rev-vdW-DF2 gives the band of the bend of OH bonded to Si (mixed with the motion of the slab's own bonds; the lower in wavenumber of 2 such; one mode per cell) at the reacting site before the step O-H* + SiH2I2 → O-SiH2I* + HI on amorphous SiO2 with 4.1 OH/nm² (simulation cell of 1.5 nm²) (remark: such values missed their lab check in r2SCAN+rVV10; one small patch, and a learned potential made the glass; less sure, as it couples to atoms that were held) a harmonic wavenumber of 817 cm^-1.